PCl3 [P-1] by HSE06+D3(BJ) → computed band gap 4.6 eV
TaVN [P-3m1], on the lattice of TaNbN by PBEsol → phonon-limited resistivity at 300 K 27 μΩ cm
In2PdNi [P4/mmm] by r²SCAN → density of states within about 0.2 eV of the Fermi level 0.395 states/eV per atom, mean Fermi velocity 8.367 10⁵ m/s
CsCdBiBr6 [P312] by HISS → computed smallest direct gap 4.762 eV
Sc3Ru2Cu [P4/mmm] by r²SCAN → formation energy -0.6 eV per atom
K3ZnF6 [P-1], -1.5% biaxial strain in the (001) plane by PBEsol → lowest optical phonon at the zone centre (negative if imaginary) 35.86 cm⁻¹
Cu2ZnSiSeSTe2 [Cm] by HSE06 → volume 23 Å³ per atom
ordered Hf0.5Zr0.5RhAs [R3m] by HSE06 → computed smallest direct gap 1.519 eV, hole mass (harmonic mean over directions) 0.289 m_e
ordered Cd0.2Hg0.6Zn0.2Te [R3m] by PET-OMAD-S (machine-learned potential) → formation energy -0.2 eV per atom
V3C2N [Immm], +1.5% biaxial strain in the (001) plane by MACE-MPA-0 (machine-learned potential) (remark: without LO-TO splitting) → highest zone-center phonon 668 cm⁻¹
Cs2H4AsP [Imm2] by r²SCAN+D3(BJ) → volume 22 Å³ per atom
Ti4RuAlC2 [P-6m2], on the lattice of Zr4RuAlC2 by HSE06 → density of states within about 0.2 eV of the Fermi level 0.555 states/eV per atom